Simulation summary

Task: estimate the optB88-vdW//rev-vdW-DF2 result for the reaction SiH2Cl2* → SiHCl2* + H* on Mo(321) (remark: not checked against measurements).
Answer: ΔE_rxn (species adsorbed separately) -2.59 eV

Task: estimate the r2SCAN+rVV10 result for the reaction [C7H17NO2Si]H* + Ru(EtCp)2 → [C7H17NO2Si]Ru(EtCp)* + EtCpH (Ru(EtCp)2 = bis(ethylcyclopentadienyl)ruthenium) at a full inhibitor layer of (3-aminopropyl)triethoxysilane (bound by APTES + H* → SiC7H18NO2* + C2H6O; 1.4 per nm²), less one molecule per cell, on non-crystalline SiO2 with 4.1 surface OH groups per square nanometer (1.45 nm² cell) (remark: not checked against measurements; one patch of a glass that a learned potential made; other bonds change too; the slab has a lower form).
Answer: reaction energy from the separated reactants to the adsorbed products 0.53 eV

Task: estimate the optB88-vdW//r2SCAN+rVV10 result for the reaction N-H* + MoCp2H2 → N-MoH(C5H5)2* + H2 (MoCp2H2 = bis(cyclopentadienyl)dihydridomolybdenum) at a full inhibitor layer of acetylacetone (enol) (bound by Hacac + NH2* → C5H7O2* + NH3; 3.4 per nm²), less one molecule per cell, on a-Si3N4 with an areal density of 4.3 per nm² for NH2 and 4.3 per nm² for NH (1.16 nm² cell) (remark: not checked against measurements; its edge-sharing tetrahedra may be unusually reactive; one patch of a glass that a learned potential made; the slab has a lower form).
Answer: reaction energy from the separated reactants to the adsorbed products 1.09 eV

Q: What does rev-vdW-DF2 give for the reaction SiCl* + H* → HCl* + Si* on Co/Si-terminated CoSi(100) precovered with 16.2 Si per nm² (1.17 nm² cell) (remark: not checked against measurements; the surface itself rearranges; the layer rearranges into a lower form than its reference; an adsorbed state may be short-lived; the layer is metastable)?
A: The ΔE_rxn (species adsorbed separately) is 1.47 eV.

Q: What does r2SCAN+rVV10//rev-vdW-DF2 give for the reaction Ru(Me-amd)* + H* → Ru* + HMe-amd* on Ru(10-15) (HMe-amd: N,N'-dimethylacetamidine, Me-amd: N,N'-dimethylacetamidinate) (remark: this method puts whole depositions too far uphill)?
A: The ΔE_rxn (species adsorbed separately) is 0.32 eV.

Q: What does r2SCAN+rVV10 give for the reaction SiH2Cl2(g) → SiH2Cl* + Cl* (dissociative adsorption; the two halves go to facing atoms of two dimer rows) at whichever two nearby dimer atoms give the lowest path (bare Si and bare Si) on bare Si(001)(2×1) in a four-dimer periodic model (1.18 nm² cell) (remark: not checked against measurements; a state with two lone dangling bonds may have a lower, spin-polarized form; its electronic state is in doubt)?
A: The energy of the product relative to the separated reactants is -2.09 eV.

Q: What does optB88-vdW//rev-vdW-DF2 give for the reaction cyclo[C(CHCH2)CHCHCHCH]* + O* → cyclo[C(CHCH)CHCHCHCH]* + OH* on Ir(211) (remark: not checked against measurements)?
A: The ΔE_rxn (species adsorbed separately) is 0.46 eV.

Q: What does optB88-vdW//rev-vdW-DF2 give for the reaction Rh(EtCp)(cod)* + H* → Rh(cod)* + EtCpH* on Rh(211) (EtCpH: 1-ethylcyclopentadiene, cod: 1,5-cyclooctadiene) (remark: this method puts whole depositions too far uphill)?
A: The ΔE_rxn (species adsorbed separately) is -1.51 eV.

Task: estimate the rev-vdW-DF2 result for CH2C(CH2)N* dissociation into CH2CN* and CH2* on the Ni/Si-terminated NiSi(111) surface (remark: not checked against measurements; the surface itself rearranges).
Answer: ΔE_rxn (species adsorbed separately) 0.29 eV

Task: estimate the RPBE//rev-vdW-DF2 result for the loss of one O atom from adsorbed OOH to the W(110) surface, leaving OH* and O* (remark: not checked against measurements).
Answer: ΔE_rxn (species adsorbed separately) -4.99 eV

Task: estimate the RPBE//rev-vdW-DF2 result for surface decomposition of MoO2Br* to MoOBr* + O* on the Si termination of Mo3Si(110) (remark: this method puts whole depositions too far uphill).
Answer: ΔE_rxn (species adsorbed separately) 0.07 eV

Q: What does r2SCAN+rVV10//rev-vdW-DF2 give for SiOC(CH3)(CHC(CH3)(O))* → acac* + Si* on the Co(0001) surface (acac: acetylacetonate) (remark: not checked against measurements)?
A: The ΔE_rxn (species adsorbed separately) is 0.04 eV.